According to revPBE, Mn2ZrTiO6 [R3, no. 146] (ε_biax = -0.75% in the (0001) plane) (remark: doubtful: it includes the strain energy of another functional's geometry) has an energy relative to the unstrained cell of 11.72 meV/atom.